crystal & symmetry & method & result \\
\hline
CaPdIrO$_6$ & P-31c & DFT-r2SCAN & modulus of rigidity 48.5 GPa; elastic modulus 127 GPa; ν 0.31; D$_{calc}$ 6.27 g/cm3; incompressibility K 98.4 GPa; Ranganathan–Ostoja-Starzewski anisotropy index 0.65 \\
BePuO4(OH) & C2/c & r2SCAN shifted to the HSE06 gap & 589 nm refractive index for polarization 57° off the c-axis 2.05; b-axis refractive index at 589 nm 2.27; principal refractive index at 589 nm (33° from a) 2.44 \\
MgPd$_2$Al$_3$ & P6/mmm & DFT-r2SCAN & ħω_p (intraband, unscreened) 4.31 eV; minimum Drude plasma frequency over polarization directions 3.55 eV; lowest plasmon excitation energy 15.31 eV; −ε′/ε″ (633 nm) 1.0; total solar absorptance of an opaque surface 31 %; T$_{lum}$ (film thickness 10 nm) 28 % \\
Ti$_3$SiN & Cmcm & DFT-r2SCAN & plasma frequency ω$_p$ 3.42 eV; square root of the mean-square Fermi velocity 3.53 ×10⁵ m/s; resistivity–mean free path product (ρλ) 15.6 ×10⁻¹⁶ Ω m²; minimum plasma frequency 2.16 eV; Drude plasma energy (maximum over directions) 4.75 eV; resistivity scaling figure of merit ρλ for the best axis 8.52 ×10⁻¹⁶ Ω m² \\
Ba3YIn2O6 & P-3m1 & DFT-r2SCAN & nearest-neighbour bond length d(In–O) 2.10 Å; nearest-neighbour bond length d(Y–O) 2.23 Å; nearest-neighbour bond length d(Ba–O) 2.82 Å \\
RbNaMnCl$_6$ & P312 & r2SCAN+U+rVV10 & rubidium 4p occupation number per atom 6.0; mean energy of the filled rubidium 4p states measured from the valence band edge -8.51 eV; manganese 3d occupation number per atom 5.0; mean energy of the filled manganese 3d states measured from the valence band edge -3.74 eV; chlorine 3p occupation number per atom 5.5; mean energy of the filled chlorine 3p states measured from the valence band edge -1.30 eV \\
Y$_2$PtCu & P2$_1$/m & DFT-r2SCAN & lightness in the CIE L*a*b* color space 75; CIELAB a* 3; color parameter b* 8; C* value in CIELAB color space 8 \\
SrAg2Te2 & C2/c & r2SCAN+rVV10 & m$_e$* (DOS) 0.68 mₑ; 300 K effective density of conduction-band states N$_C$ 1.4e+19 cm⁻³; E$_{CB2}$ − E$_{CB1}$ 0.27 eV; m$_h$* 0.55 mₑ; hole DOS mass m$_{dh}$ 0.77 mₑ; N$_v$ at room temperature 1.7e+19 cm⁻³ \\
Ra2CeS4 & Pbam & r2SCAN+rVV10 & electric field gradient V$_{zz}$ at Ra -19.7 ×10²¹ V/m²; electric field gradient asymmetry η at the radium nucleus 0.22; electric field gradient V$_{zz}$ at Ce 13.7 ×10²¹ V/m²; electric field gradient asymmetry η at the cerium nucleus 0.69 \\
BaAg$_2$GaTe$_4$ & I-42m & r2SCAN+rVV10 & plasma frequency ω$_p$ 1.96 eV; square root of the mean-square Fermi velocity 3.20 ×10⁵ m/s; resistivity–mean free path product (ρλ) 48.1 ×10⁻¹⁶ Ω m²; minimum plasma frequency 1.47 eV; Drude plasma energy (maximum over directions) 2.16 eV; resistivity scaling figure of merit ρλ for the best axis 40.9 ×10⁻¹⁶ Ω m² \\
LaZnAl$_{11}$O$_{19}$ & P6$_3$mc & DFT-r2SCAN & electric field gradient V$_{zz}$ at La -11.2 ×10²¹ V/m²; electric field gradient asymmetry η at the lanthanum nucleus 0.00; absolute value of the nuclear quadrupole coupling constant of lanthanum 55.7 MHz; highest-frequency La NQR line 11.9 MHz; electric field gradient V$_{zz}$ at Zn 1.23 ×10²¹ V/m²; electric field gradient asymmetry η at the zinc nucleus 0.00 \\
Bi2Cu2InO4Te2 & I4/mmm & r2SCAN+rVV10 & indium 5s occupation number per atom 0.6; centre of gravity of the occupied In 5s states with respect to the Fermi energy -6.84 eV; indium 5p occupation number per atom 0.7; centre of gravity of the occupied In 5p states with respect to the Fermi energy -5.28 eV; oxygen 2p occupation number per atom 4.9; centre of gravity of the occupied O 2p states with respect to the Fermi energy -4.40 eV \\
Pa$_6$BCl$_{15}$ & Im-3m & DFT-HSE06 & calculated band-gap energy 0.77 eV \\
LaMgGa$_2$Al$_2$ & P-3m1 & DFT-r2SCAN & ε′(633 nm) -8.7; imaginary part of the dielectric constant at a wavelength of 633 nm 24 \\
AcIn(PO$_4$)$_2$ & P-3 & DFT-r2SCAN & average volume per atom 13.4 A^3/atom \\
ZrTaN3 & Pnma & DFT-r2SCAN & hole effective mass along the c axis 0.37 mₑ; hole mass along the a-axis 0.46 mₑ; effective mass of holes in the b direction 1.4 mₑ \\
Pd$_7$Se$_2$ & P2$_1$/c & DFT-r2SCAN & palladium 4d occupation number per atom 9.3; centre of gravity of the occupied Pd 4d states with respect to the Fermi energy -2.62 eV; selenium 4p occupation number per atom 4.1; centre of gravity of the occupied Se 4p states with respect to the Fermi energy -5.79 eV \\
Ti4AlN2 & Cmcm & DFT-r2SCAN & ħω_p (intraband, unscreened) 3.10 eV; minimum Drude plasma frequency over polarization directions 1.85 eV; lowest plasmon excitation energy 15.79 eV; total solar absorptance of an opaque surface 45 %; T$_{lum}$ (film thickness 10 nm) 24 %; width of the hyperbolic region 0.00 eV \\
Sr$_3$Ge$_5$ & Fdd2 & DFT-r2SCAN & maximum ρλ over the transport axes 200 ×10⁻¹⁶ Ω m² \\
KBiSn$_2$F$_8$ & P2/m & r2SCAN+rVV10 & potassium 3p occupation number per atom 6.0; mean energy of the filled potassium 3p states measured from the valence band edge -11.96 eV; bismuth 6s occupation number per atom 1.9; mean energy of the filled bismuth 6s states measured from the valence band edge -9.02 eV; bismuth 6p occupation number per atom 1.0; mean energy of the filled bismuth 6p states measured from the valence band edge -5.57 eV \\
TaNb12Sb3 & Pmmm & DFT-r2SCAN & DOS at the Fermi level (SOC included) 0.54 per eV per atom \\
ScMgZr$_6$ & Amm2 & DFT-r2SCAN & C11 149 GPa; C12 58.6 GPa; C13 48.2 GPa; C22 129 GPa; C23 54.7 GPa; C33 140 GPa \\
Tl$_2$Sr$_3$Cl$_8$ & C2/m & r2SCAN+rVV10 & m$_e$* 0.63 mₑ \\
Hg$_3$Tl$_6$Se$_2$S & C2/m & r2SCAN+rVV10 & centre of gravity of the occupied Se 4p states with respect to the Fermi energy -2.72 eV; sulfur 3p occupation number per atom 4.6; centre of gravity of the occupied S 3p states with respect to the Fermi energy -2.97 eV \\
C$_{15}$H$_{26}$O$_3$S & P1 & r2SCAN+rVV10 & bulk modulus 12 GPa \\
ZnMnInS4 & Imma & DFT-r2SCAN & partial DOS of Zn 3d states at E$_F$ per eV and Zn atom 0.006; partial DOS of Mn 3d states at E$_F$ per eV and Mn atom 0.33; partial DOS of In 5s states at E$_F$ per eV and In atom 0.001; partial DOS of In 5p states at E$_F$ per eV and In atom 0.013; partial DOS of S 3p states at E$_F$ per eV and S atom 0.18 \\
Y2ScAl6 & P6/mmm & DFT-r2SCAN & lightness in the CIE L*a*b* color space 76; CIELAB a* 3; color parameter b* -3; C* value in CIELAB color space 4 \\
Li$_5$AlS$_4$ & Pmmn & DFT-r2SCAN & average partial charge on lithium by Bader partitioning 0.89 e; average partial charge on aluminum by Bader partitioning 2.36 e; average partial charge on sulfur by Bader partitioning -1.70 e \\
VSn4 & Im-3m & DFT-r2SCAN & DOS at the Fermi level (SOC included) 0.38 per eV per atom \\
Ti2TaNb & P4/mmm & DFT-r2SCAN & electronic density of states at the Fermi level N(E$_F$) 1.18 per eV per atom \\
magnesium telluride & P4$_2$/mnm & r2SCAN+rVV10 & energy separation between the two highest valence bands 0.01 eV \\
Y3CBi & Cmmm & DFT-r2SCAN & average partial charge on yttrium by Bader partitioning 1.44 e; average partial charge on carbon by Bader partitioning -2.40 e; average partial charge on bismuth by Bader partitioning -1.90 e \\